First-principles data

With r²SCAN ΔSCF on r²SCAN+rVV10 geometries, we obtain for a surface Ni atom (bonded to H and 5 Si, and to Si of the adsorbate; 0.2 Å above the adsorbate-free surface's top heavy atom) beside intact adsorbed SiH3(NEt2) on pristine NiSi(010) in the Pnma setting with b as the smallest lattice parameter (coverage 0.89 × 10¹⁴ cm⁻²) (remark: its lab check passed, but had no case like this; the thin slab distorts; the surface is metastable, as it has a lower form; its calibration, in a metal, may not carry over) a Ni 2p3/2 core-level binding energy relative to E_F (calibrated against one experimental peak) of 853.29 eV.